When Tl2SrVCl6 [R-3, rhombohedral] is calculated with r2SCAN+U+rVV10, the electron eff. mass (ab plane) is 0.89 m0 and the effective electron mass in the c direction is 0.61 m0.
We ran r2SCAN meta-GGA on La2Bi2Ti3O12 [I4/mmm] and found that its electron eff. mass (ab plane) is 0.44 m0.